DFT results

r2SCAN on r2SCAN+rVV10 geometries predicts that an M-phase (P21/c) HfO2 (001) film with 6 layers of metal ions and vacuum on both sides (dopants in the second cation layer: 1 Ce for Hf in a bare 2×1 cell of 53 Å²) (remark: not checked against measurements) has a dopant solution energy per Ce atom, fluorite CeO2 consumed and monoclinic HfO2 released of 0.737 eV per Ce and a Δ(E_vac,near − E_vac,far) on doping (faces near to and far from the dopants) of -0.02 eV.